Calculated properties

baddeleyite (zirconium(IV) oxide), Tc-on-Zr substitution, charge 0, spin 3/2, about C1 symmetry, nucleus: Zr with 7 O at 2.05 to 2.26 Å, 3.19 Å from the atom with the most spin / DD-PBE0 on HSE06 geometries (remark: hardly checked against measurements for such a metal; the isotropic part is numerically unsure by about 3 MHz; the isotropic part lacks core polarization) / isotropic hyperfine parameter a for zirconium-91 -6.75 MHz
ordered Hf0.5Zr0.5O2 [Pc, #7], Y–Sr complex (Y_Hf–Sr_Hf), polar orthorhombic phase, Hf and Zr in alternate (001) planes, charge 0, spin 1/2, about C1 symmetry, nucleus: Zr with 7 O at 2.08 to 2.30 Å, 2.11 Å from the atom with the most spin / DD-PBE0 on HSE06 geometries (remark: a lower, rearranged state exists; the isotropic part is numerically unsure by about 3 MHz; the isotropic part lacks core polarization) / isotropic hyperfine parameter a for zirconium-91 10.7 MHz
wurtzite AlN [P63mc], Hf on Al's site next to Zr on Al's site, charge 0, spin 1, about Cs symmetry, nucleus: Zr with 5 N at 2.09 to 2.79 Å, part of the defect and with the most spin / HSE06 (remark: hardly checked against measurements for such a metal; the ground state is unsure; much of the isotropic part may be the PAW potential's error; the isotropic part is numerically unsure by about 3 MHz; the orbital term is left out, and may be large; the isotropic part lacks core polarization) / isotropic hyperfine parameter a for zirconium-91 10.6 MHz
zircon-type ZrSiO4, H–La complex (H_i–La_Zr), charge +2, spin 1, about C1 symmetry, nucleus: Zr with 8 O at 2.05 to 2.31 Å, 8.31 Å from the atom with the most spin / PBEsol on HSE06 geometries (remark: the defect's images may have set the spin's place; the isotropic part is numerically unsure by about 3 MHz; the isotropic part lacks core polarization) / isotropic hyperfine parameter a for zirconium-91 3.65 MHz
C-type yttrium sesquioxide, Zr–Ca complex (Zr_Y–Ca_Y), charge +1, spin 1/2, on the Y site with 6 O at a mean 2.28 Å and the Y site with 6 O at a mean 2.28 Å, about C1 symmetry, nucleus: Zr with 6 O at 2.07 to 2.22 Å, part of the defect, 5.59 Å from the atom with the most spin / r2SCAN on HSE06 geometries (remark: the isotropic part is numerically unsure by about 3 MHz; the isotropic part lacks core polarization; in a test radical the isotropic part was over 25% off the all-electron value) / isotropic hyperfine parameter a for zirconium-91 -0.10 MHz
monoclinic hafnium(IV) oxide [P2_1/c, #14], O–Zr complex (O_i–Zr_Hf), charge -1, spin 1/2, about C1 symmetry, nucleus: Zr with 8 O at 2.06 to 2.38 Å, part of the defect, 2.35 Å from the atom with the most spin / PBEsol on HSE06 geometries (remark: this charge is never the stable one; the isotropic part is numerically unsure by about 3 MHz; the isotropic part lacks core polarization) / isotropic hyperfine parameter a for zirconium-91 4.40 MHz